DFT results

CdZn3S4 in R3m by GGA-PBE => electron effective mass m* 0.15 m_e
Sc2Ge2S5 in P-3m1 by optB88-vdW => electron effective mass m* 0.42 m_e
ZrSnS2Se2 in P3m1, +2% uniaxial strain along [1-100], other dimensions held by DFT-LDA (remark: doubtful: the gap is so narrow that the bands may be inverted) => electron effective mass m* 0.40 m_e
CsKTeCl6 in F-43m, (111) biaxial strain, ε = +1.5% by vdW-DF-C09 (remark: doubtful) => electron effective mass m* 0.51 m_e
PbTi2SiO8 in P3m1, under 1 GPa by GGA-PBEsol => electron effective mass m* 0.79 m_e
Sc4InN5 in R-3m, (0001) biaxial strain, ε = -2% by WC (remark: doubtful: the gap is so narrow that the bands may be inverted) => electron effective mass m* 0.34 m_e
BeZnSeTe in P3m1 by PBE+D3(BJ) => electron effective mass m* 0.16 m_e
InAl2Sb2As in P3m1 by PBEsol+D3(BJ) (remark: doubtful: the gap is so narrow that the bands may be inverted) => electron effective mass m* 0.03 m_e